{"compound": "Hf4InSnN2", "space_group": "No. 187", "method": "DFT-HSE06", "mean atomic volume [Å³/atom]": 16.7}
{"compound": "Li3N", "space_group": "No. 221", "system": "uniaxially strained by +1% along [001]", "method": "DFT-HSE06", "calculated Eg (direct) [eV]": 2.509}
{"compound": "BiAg2GaS4", "space_group": "I-4", "method": "DFT (LDA)", "remark": "doubtful", "effective mass of electrons [m_e]": 0.46}
{"compound": "Na4BaP2", "space_group": "R-3m", "method": "DFT-PBEsol", "remark": "doubtful", "static relative permittivity": 22.9}
{"compound": "SrLa2Ag", "space_group": "No. 99", "method": "DFT-r2SCAN", "c-axis resistivity–mean free path product [10⁻¹⁶ Ω m²]": 24.55}
{"compound": "Be2PN3", "space_group": "No. 36", "method": "G0W0+BSE", "refractive index at λ = 589 nm from the Bethe–Salpeter equation": 2.126}
{"compound": "Li2CdSnTe3Se", "space_group": "No. 8", "method": "MACE-MPA-0 (machine-learned potential)", "transverse sound velocity vt of the polycrystalline aggregate [km s⁻¹]": 1.510, "Debye temperature from elastic constants [K]": 158.8}
{"compound": "monoclinic As2Te3", "system": "-1% (001) biaxial strain", "method": "r2SCAN+D4+SOC", "E(ε) − E(0) [meV/atom]": 1.096, "direction-averaged in-plane stress σip (positive for tension) [GPa]": -0.610}